According to r2SCAN + T-matrix and Boltzmann transport, an aluminum interstitial defect (Al$_{i}$) in 4H-SiC (4H polytype, +1 charge state, defect concentration 1×10²⁰ cm⁻³, free-carrier scattering neglected, directionally averaged) (remark: this method missed its lab check on dopants that give free carriers; the defect's scattering is probably a little low) has a lattice thermal conductivity at 300 K (free paths limited by boundaries to 20 nm) of 22.4 W/(m K), a lattice thermal conductivity at 300 K (free paths limited by boundaries to 100 nm) of 46.1 W/(m K) and a lattice thermal conductivity at 300 K (free paths limited by boundaries to 1000 nm) of 91.6 W/(m K).